First-principles data

According to r2SCAN meta-GGA, the (112) surface of CsSnBi in Imm2 has a surface energy of 0.17 J/m2.
According to r2SCAN meta-GGA, the tetragonal NaZn9Ga2(110) surface in No. 141 has a surface energy of 0.74 J/m2.
According to r2SCAN+rVV10, the monoclinic Ge4SeS7(001) surface in No. 15 has a surface energy of 0.13 J/m2.
At the r2SCAN+rVV10 level, the (121) surface of SOF2 in Pmn21 shows a surface energy of 0.16 J/m2.